DFT results

rhombohedral ordered Cd0.25Zn0.75S0.5Te0.5 [R3m] / HSE06 / theoretical smallest direct gap: 0.722 eV
tetragonal Ta2Pt intermetallic [I4/mmm] / M06-SX / density of states within about 0.2 eV of the Fermi level: 0.653 states/eV per atom / mean Fermi velocity: 6.053 10⁵ m/s